Within r²SCAN, tetragonal LaOF in P4/nmm is found to have an ion-clamped dielectric constant (r²SCAN) of 3.38.

Pb2MoO5 in C2/m was studied in r²SCAN, where its ion-clamped dielectric constant (r²SCAN) equals 4.39.

MgGa2SiN4 in Pmn21 was studied in r²SCAN, where its ion-clamped dielectric constant (r²SCAN) equals 4.69.

Hf3SnO8 in P2 was studied in r²SCAN, where its ion-clamped dielectric constant (r²SCAN) equals 4.32.